With r2SCAN+rVV10, we obtain for the Mn₃ReO₆(010) surface (P2₁/c, monoclinic) (7.8 Å film) (remark: not the ground state; doubtful) a WF of 4.23 eV.

With r²SCAN, we obtain for C_P (4-fold site) in LaCu₄P₃ (P4/mmm, tetragonal) (1 in 12) a lattice parameter a of 3.862 Å, a unit-cell parameter c of 8.305 Å, an average distance from the impurity site to the 4 nearest atoms of 2.009 Å and a relative change in volume per atom of -1.960 %.

Calculations on a (10-11) film of Ba4Au3 (about 9 Å thick, with Sr for the outermost Ba) with GGA-PBEsol yield a DOS near EF (about ±0.2 eV) of 0.997 states/eV per atom.

With OFR2, we obtain for a neutral Zn vacancy (site 3 of 3) in Ba2Pt3PdZn4 (P-4m2) (30-atom cell, from the pure elements) (remark: doubtful: it includes the strain energy of another functional's geometry) a defect formation enthalpy ΔHf of 1.31 eV.

With GGA-PBEsol, we obtain for a (100) thin film of ScAlGe (about 8 Å thick (on the ordered crystal's own axes), with Tl for the outermost Al) a calculated energy gap of 0.00 eV.

Calculations on Bi substituting for Se in Cs2SeF2Cl4 (I4/mmm) (1 in 4) with r²SCAN yield a total spin magnetic moment of the cell of 1 μB and a largest local spin magnetic moment μ_spin of 0.136 μB.

With GGA-PBEsol, we obtain for Nb₆Al₇ (R3̄m, rhombohedral) an E_f of -0.32 eV atom⁻¹.

With N12, we obtain for Cu substituting for Ni in Ni2Mn3O8 (C2/m) (1 in 8) (remark: doubtful: it includes the strain energy of another functional's geometry) a substitution energy of 0.58 eV.

With MACE-MPA-0 (machine-learned potential), we obtain for As_In× (next to 2 As and 2 P) in In₅Ga₃P₃As₅ (Pmm2, orthorhombic) (32-atom cell, from the pure elements) a defect formation enthalpy ΔHf of 1.41 eV.

Calculations on v_Al× in PtZn₂Al (P6₃/mmc, hexagonal) (32-atom cell, from the pure elements) with GGA-PBEsol (remark: doubtful) yield a defect formation enthalpy ΔHf of 1.79 eV.

Calculations on a (110) thin film of BaCaZn (about 11 Å thick, with Sr for the outermost Ba) with r²SCAN yield a DOS near EF (about ±0.2 eV) of 0.888 states/eV per atom.

Calculations on Pb_Al in InAlB₄N₆ (P3m1, trigonal) (1 in 4) with DFT-LDA (remark: doubtful: it includes the strain energy of another functional's geometry) yield a substitution energy of 9.12 eV.

With GGA-PBEsol, we obtain for Br_S in UPS (P4/nmm, tetragonal) (12.5% Br) a lattice parameter a of 3.748 Å, a unit-cell parameter c of 7.779 Å, an average distance from the impurity site to the 5 nearest atoms of 2.873 Å and a relative change in volume per atom of 2.201 %.

With GGA-PBEsol, we obtain for Sc2MnRh3 (Cmmm) a bulk modulus of 165 GPa.

Calculations on the SrCuSb(112̄0) surface (P6₃/mmc, hexagonal) (4.5 Å film) with GGA-PBEsol yield a surface energy σ of 0.83 J m-2.

With BEEF-vdW, we obtain for BaZnTiSe₄ (P4/nbm, tetragonal) a calculated direct band gap of 2.041 eV.

Calculations on the UPt₃(0001) surface (P6₃/mmc, hexagonal) (9.9 Å film) with GGA-PBEsol yield a WF of 4.44 eV.

With SevenNet-0 (machine-learned potential), we obtain for TaWRu2Co4 (P4mm) an atomic volume of 12.9 A^3/atom.

Calculations on CdHg3Sn2Si2P8 (C2) with GGA-PBEsol yield an E_f of -0.02 eV atom⁻¹.

With SevenNet-l3i5 (machine-learned potential), we obtain for NbW3Mo2 (Imma) (remark: without LO-TO splitting) a maximum zone-center phonon frequency (no LO-TO splitting) of 217 cm^-1.

With HSE, we obtain for the SrLa₄Te₅(100) surface (I4/mmm, tetragonal) (4.5 Å film) (remark: doubtful: it includes the strain energy of another functional's geometry) a surface energy σ of 0.68 J m-2.

With HSE, we obtain for the (100) surface of Pb4CdS5 (Immm) (6.1 Å film) a WF of 4.51 eV.

With HSE12s, we obtain for Ca5Ge3H (I4/mcm) a DOS near EF (about ±0.4 eV) of 0.420 states/eV per atom.

Calculations on the Pd₅Zn₄Al(101) surface (P4/mmm, tetragonal) (9.0 Å film) with r²SCAN yield a WF of 4.23 eV.

With r²SCAN, we obtain for AuAlSeS (Cm, monoclinic) a Debye characteristic temperature from elastic data of 246.9 K.

Calculations on PtRh₂S₄ (I4₁/amd, tetragonal) with r²SCAN yield a DOS near EF (about ±0.4 eV) of 0.494 states/eV per atom.

Calculations on Sc₈Rh₄Co₂NiPd (P2/m, monoclinic) with DFT-LDA (remark: doubtful: it includes the strain energy of another functional's geometry) yield an energy relative to the composition-weighted average of Sc₄Rh₂CoPd and Sc₄Rh₂CoNi in their R3̄m forms of 0.182 meV per atom.

With GGA-PBEsol, we obtain for Fe_Ni in Ni₄AgIn (F4̄3m, cubic) (1 in 16) a lattice parameter a of 6.768 Å and an average distance from the impurity site to the 6 nearest atoms of 2.361 Å.

Calculations on the GaAl₂PSb₂(100) surface (Imm2, orthorhombic) (10.5 Å film) with r²SCAN yield a VBM depth below vacuum of 5.26 eV.

With r²SCAN, we obtain for a neutral As vacancy (site 2 of 3) in Ga7P2As5 (I-4m2) (28-atom cell) a calculated E_LUMO − E_HOMO of 0.000 eV.

With vdW-DF-cx, we obtain for GaSnTe (R3̄m, rhombohedral) a DOS near EF (about ±0.2 eV) of 0.118 states/eV per atom.

Calculations on Sn₃Si₃C₄Ge₂ (Cm, monoclinic) with GGA-PBEsol yield an E_f of 0.52 eV atom⁻¹.